Calculated properties

[LAK on r2SCAN geometries] melt-quenched amorphous InGaZnO4 (quench rate 3 K/ps), O atom (bonded to 1 In, 1 Ga and 1 Zn; 2.79 Å from the defect) at an O vacancy holding two H (charge +2; as one H on metal and a hydroxyl; the missing O was bonded to 1 In, 1 Ga and 2 Zn; nearest metals Ga at 1.9 Å, Zn at 2.1 Å, Zn at 2.5 Å, In at 2.6 Å and Ga at 3.5 Å) (remark: such values missed their lab check; a learned potential made the glass; includes a lasting rearrangement of the glass): ¹⁷O QCC (C_Q) = 4.87 MHz